A neutral Pb vacancy (site 2 of 3) in Pb5Sn2S7 (space group P-1, no. 2) (supercell size: 28 atoms, reference: pure elements) was studied in SevenNet-l3i5 (machine-learned potential), where its energy of formation equals 0.95 eV.
Within DFT-PBEsol, RhPtNiAl3 (space group P4mm, no. 99) is found to have a DOS near EF (about ±0.4 eV) of 0.393 states/eV per atom, a Hill-averaged shear modulus GH of 67.39 GPa, an aggregate Young's modulus Y (VRH) of 181.3 GPa, an elastic stiffness constant C11 of 250.1 GPa, an elastic stiffness constant C12 of 156.0 GPa and an elastic stiffness constant C13 of 179.0 GPa.
The (100) surface of AgInGeO4 (space group I-4) (13.5 Å film) was studied in SOGGA (remark: doubtful: it includes the strain energy of another functional's geometry), where its surface energy equals 0.71 J m-2.
the (11-20) Rh4Co surface (space group R-3m, no. 166) (5.3 Å thick layer) was studied in DFT-PBEsol, where its WF equals 4.80 eV.
the (110) thortveitite-type manganese(II) pyroarsenate surface (10.4 Å thick layer) was studied in HSE12 (remark: not the ground state), where its net magnetization equals 0.91 Bohr magnetons per atom.
Within DFT-HSE06, the (11-20) Y5N surface (space group R-3m, no. 166) (5.2 Å thick layer) is found to have a DOS near EF (about ±0.2 eV) of 1.198 states/eV per atom.
the (100) beta-platinum(IV) oxide surface (space group Pnnm, no. 58) (13.4 Å thick layer) was studied in HISS, where its VBM depth below vacuum equals 7.97 eV.
Within DFT-r2SCAN, WRh2Al (space group P4/mmm, no. 123) is found to have a V/N of 13.9 Å³ per atom.
A neutral W vacancy in W3Mo3RuIr (space group R3) (32-atom cell, from the pure elements) was studied in DFT-PBEsol, where its energy of formation equals 2.59 eV.
As9Se4S2 (space group P-1) was studied in rev-vdW-DF2 (remark: doubtful: the cells may differ in a second way, such as a distortion that only some of them made, so their differences needn't come from the stated change), where its mean interatomic distance between sulfur and its 3 nearest neighbouring atoms equals 2.538 Å.
ScSeS (space group P2_1, no. 4) was studied in r2SCAN+D3(BJ)-ATM (remark: doubtful: it includes the strain energy of another functional's geometry), where its formation energy from the elements equals -1.74 eV atom⁻¹.
Within r2SCAN+D3(BJ)-ATM, ordered Mg0.125Zn0.875Se0.125Te0.875 (space group Pmm2, no. 25) is found to have a hole effective mass (harmonic mean over directions) of 0.254 m0 and an E_mix (ref. Mg8SeTe7 and Zn8SeTe7, both Pmm2) of -7.904 meV per atom.
HfZrVSe6 (space group R3, no. 146) was studied in DFT (LDA), where its V/N equals 21.5 Å³ per atom.
the (100) ordered Ga0.4Al0.6Sb surface (space group I-4m2, no. 119) (6.5 Å thick layer) was studied in DFT (LDA), where its VBM depth below vacuum equals 4.97 eV.
An Al-on-Nb substitution in A15 Nb3Pt (sublattice concentration 1/24) was studied in r2SCAN+D3(BJ)-ATM, where its ΔE_sub equals -0.51 eV.
Within r2SCAN+D3(BJ)-ATM+SOC, the (110) Cs5HF4 surface (space group I4/m, no. 87) (13.4 Å thick layer) (remark: doubtful: it includes the strain energy of another functional's geometry) is found to have a surface energy of 0.28 J m-2.
Within DFT (LDA), the (10-10) MgIn2P2 surface (space group P6_3/mmc, no. 194) (13.6 Å thick layer) is found to have a calculated band gap of 0.00 eV.
A neutral N vacancy (next to 1 Al) in InAlNSb (space group P3m1, no. 156) (supercell size: 32 atoms, reference: pure elements) was studied in DFT (LDA) (remark: doubtful: it includes the strain energy of another functional's geometry), where its energy of formation equals 1.70 eV.
Within revM11, Ba2SiSe3S (space group P2_1, no. 4) is found to have a calculated band gap of 8.12 eV.
SrGa4O7 (space group C2/c, no. 15) was studied in DFT-HSE06, where its formation energy from the elements equals -2.19 eV atom⁻¹.
the (010) TiWNi2Si2 surface (space group P2_1/m, no. 11) (5.4 Å thick layer) was studied in HISS (remark: doubtful: it includes the strain energy of another functional's geometry), where its surface energy equals 2.95 J m-2.
Within DFT-r2SCAN, Sn substituting for Pd in TaPd2 (space group Immm) (1 in 18) is found to have a ΔE_sub of 0.64 eV.
A (10-11)-cut slab of Au4InGa2 (roughly 11 angstroms thick, using the ordered phase's crystallographic axes, outermost gallium atoms replaced by silicon) was studied in DFT-HSE06, where its WF equals 4.54 eV.
Within DFT-PBEsol, ZrIn3 (space group I4/mmm, no. 139) is found to have a V/N of 21.8 Å³ per atom.
Within rev-vdW-DF2, the (100) RhAl8 surface (space group I4/mmm, no. 139) (8.4 Å thick layer) is found to have a DOS near EF (about ±0.2 eV) of 0.400 states/eV per atom.
A neutral Cu-on-Ag antisite in AgCu4In (space group F-43m, no. 216) (24-atom simulation cell) was studied in DFT-r2SCAN, where its DOS near EF (about ±0.4 eV) equals 0.339 states/eV per atom.
Ta substituting for Cr in K2MgH4Cr2O10 (space group P-1) (1 in 6) was studied in r2SCAN+rVV10, where its calculated largest Eg near the Fermi energy equals 2.537 eV and its calculated E_LUMO − E_HOMO equals 0.717 eV.
Within DFT-HSE06, a Zn-on-Si substitution (4-fold site) in IrNiSi4 (space group R-3m, no. 166) (sublattice concentration 1/16) (remark: doubtful: it includes the strain energy of another functional's geometry) is found to have a ΔE_sub of 0.57 eV.
A 2D sheet of ordered SnS0.5Se1.5 (space group Cm, no. 8) (2 ML) was studied in HSE06+D3, where its cleavage energy Ecl equals 0.22 J m-2.
Within PBEsol+SOC, the (110) surface of TiTa2Te4 (space group C2/m) (3.5 Å film) is found to have a DOS near EF (about ±0.2 eV) of 1.145 states/eV per atom, a maximum atom-resolved spin moment of 1.368 Bohr magnetons and a maximum absolute site-resolved orbital moment m_orb of 0.124 Bohr magnetons.
Within DFT-PBEsol, the (11-20) NaLiZnTe2 surface (space group P3m1, no. 156) (11.0 Å thick layer) is found to have a surface energy of 0.30 J m-2.
Within r2SCAN+SOC, the (101) surface of NbIr (space group P4/mmm) (9.1 Å film) (remark: doubtful: it includes the strain energy of another functional's geometry) is found to have a surface energy of 2.47 J m-2.